formula; symmetry; case; functional; result; lab value
TeO3; R-3c; -; diffusion Monte Carlo on cohesion (with LDA's fixed nodes, against r2SCAN); change in cohesive energy on going from DFT to diffusion QMC -0.41 eV per atom; -
Fe2ThCAs; Cmcm; -; DFT-r2SCAN; "volumetric mass density 9.32 g/cm3; formation energy with respect to competing phases 189 meV atom⁻¹; E_coh 5.60 eV per atom; DOS at the Fermi level 0.53 per eV per atom"; -
CuAuC2N2; P6/mmm; -; DFT-PBEsol; heat of formation 0.39 eV per atom; -
Zn3MnS4; P3m1; -; DFT-r2SCAN; magnetic moment per atom 0.00 Bohr magnetons per atom; -
PtHg2I6; P-1; gap: HSE06, wavelength: 589, thickness: 500; an independent-particle absorption spectrum (r2SCAN, shifted to HSE06's gap); "calculated blueshift of the optical absorption onset from the electronic band gap 0.37 eV; refractive index n (λ = 589 nm) 2.89; birefringence value (Δn) at λ = 589 nm 0.430"; -
SrLaMo2O6; Imm2; -; DFT-r2SCAN; "volumetric mass density 6.62 g/cm3; formation energy with respect to competing phases 68 meV atom⁻¹; E_coh 6.10 eV per atom; DOS at the Fermi level 0.32 per eV per atom"; -
LaBi; Fm-3m; -; DFT-PBE; heat of formation -1.07 eV per atom; formation enthalpy = -53 kcal/mol (NaCl type)
HgTl4Te3; Iba2; -; r2SCAN+rVV10; formation energy with respect to competing phases 4 meV atom⁻¹; -
AsOF3; R3m; -; r2SCAN+D4; volume 13.4 Å^3/atom; -
caesium iodide; Imma; -; DFT-PBE; heat of formation -1.46 eV per atom; CsI (CsCl type, Pm-3m): formation enthalpy = -347 kJ/mol
IrCo2Ta; I4/mmm; -; DFT-r2SCAN; "largest local moment 1.48 μB; magnetic polarization J 0.00 T; magnitude of the spin polarization at the Fermi level 0.0 %; ferromagnetic stabilization energy relative to the lowest competing magnetic order -35 meV per magnetic atom"; -
Pd3Sb; I4/mcm; -; DFT-r2SCAN; "volumetric mass density 11.05 g/cm3; E_coh 4.07 eV per atom; DOS at the Fermi level 0.569 per eV per atom"; -
FeVI; P-3m1; -; r2SCAN+rVV10; volume 22.0 Å^3/atom; -
InAuZr; F-43m; -; DFT-r2SCAN; heat of formation -0.62 eV per atom; -
Pt2ScLu; Cmcm; -; DFT-PBE; heat of formation -1.21 eV per atom; -
CdCl2-type nickel dichloride; R-3m; -; r2SCAN+U; "elastic shear modulus 13 GPa; Young's modulus 32 GPa"; -